First-principles data

At the HSE06 on r2SCAN geometries level, an O atom (bonded to 3 In and 1 Zn at 2.09 to 2.19 Å) in a-InGaZnO$_{4}$ model prepared by cooling at 270 K/ps (quenched, defect-free, sample ID 7) (remark: such values missed their lab check; a learned potential made the glass) shows a ¹⁷O quadrupolar coupling constant C_Q of 1.16 MHz.